Computed values

Within ωB97M-V/SMD//B3LYP-D4, the cleavage of the Si–O bond by HF in water for the Si(OH)2F-OSiH3 cluster model of SiO2 (associative attack at 1 molar etchant, with 4 more water molecules included explicitly) (remark: this method missed its lab check) is found to have an electronic energy of the post-reaction complex with respect to the separated reactants of -53.6 kJ mol⁻¹. Within ωB97M-V/SMD//B3LYP-D4, hydrolysis of the Sn–O bond in the SnO2 cluster model Sn(OH)3-OSn(OH)3 by H2O in aqueous solution (hydrolysis in pure H₂O, 3 explicit waters in addition to the reactants) (remark: this method missed its lab check; includes the metal's uptake of water; the metal may hold too few waters; forms with a further bridge, which can be much lower, were left out) is found to have an electronic energy of the post-reaction complex with respect to the separated reactants of -122.4 kJ mol⁻¹. Within ωB97M-V/SMD//B3LYP-D4, the aqueous etch step in which H2O cleaves the Si-Si bond of SiF3-Si(GeH3)3 (cluster model of SiGe) (associative pathway in pure water, 3 extra explicit H2O) (remark: this method missed its lab check) is found to have an electronic energy of the post-reaction complex with respect to the separated reactants of -127.6 kJ mol⁻¹. Within ωB97M-V/SMD//B3LYP-D4, the aqueous cleavage of the Si-O bond of Si(OH)3-OSi(OH)3 (a cluster model of SiO2) by HF (4 further explicit waters, etchant at 1 mol/L, associative path) (remark: this method missed its lab check) is found to have an electronic energy of the post-reaction complex with respect to the separated reactants of -72.8 kJ mol⁻¹. H3O⁺-mediated acid hydrolysis of Si(OH)3-F at the silicon–fluorine bond in aqueous media (associative attack at 1 molar etchant, with 6 more water molecules included explicitly) was studied in ωB97M-V/SMD//B3LYP-D4 (remark: this method missed its lab check; probably too high, as the hydronium must stay beside the bond), where its electronic energy of the post-reaction complex with respect to the separated reactants equals -22.4 kJ mol⁻¹. Within ωB97M-V/SMD//B3LYP-D4, the aqueous cleavage of the Ga-O bond of Ga(OH)F(H2O)-OGa(OH)2(H2O) (a cluster model of Ga2O3) by HF2⁻ (3 further explicit waters, etchant at 1 mol/L, a path on which the metal first binds the new group) (remark: this method missed its lab check; includes the metal's uptake of water; the metal may hold too few waters; forms with a further bridge, which can be much lower, were left out) is found to have an electronic energy of the post-reaction complex with respect to the separated reactants of -136.3 kJ mol⁻¹. the aqueous cleavage of the Ge-Ge bond of GeH(GeH3)(OH)-GeH3 (a cluster model of germanium) by water (helped by NH3) (3 further explicit waters, etchant at 1 mol/L, associative path) was studied in ωB97M-V/SMD//B3LYP-D4 (remark: this method missed its lab check), where its electronic energy of the post-reaction complex with respect to the separated reactants equals -32.7 kJ mol⁻¹. Within ωB97M-V/SMD//B3LYP-D4, Ge–Si bond oxidation by aqueous H2O2/HCl in the Ge(SiH3)2(OH)-SiH3 cluster model of SiGe (1 mol dm⁻³ preassociated etchant, 3 further water molecules treated explicitly, oxidation in more than one elementary step) (remark: this method missed its lab check) is found to have an electronic energy of the post-reaction complex with respect to the separated reactants of -506.7 kJ mol⁻¹. Within ωB97M-V/SMD//B3LYP-D4, aqueous-phase Br2 oxidation of the Ge-H bond in the GeH(GeH3)2-H cluster model of Ge (concerted oxidation with 3 additional explicit waters, etchant concentration 1 mol L⁻¹) (remark: this method missed its lab check) is found to have an electronic energy of the post-reaction complex with respect to the separated reactants of -277.9 kJ mol⁻¹. Si-Si scission by HF(aq) (Si model cluster: Si(OH)3-SiH2SiH3) (associative attack at 1 molar etchant, with 3 more water molecules included explicitly) was studied in ωB97M-V/SMD//B3LYP-D4 (remark: this method missed its lab check), where its electronic energy of the post-reaction complex with respect to the separated reactants equals -166.2 kJ mol⁻¹.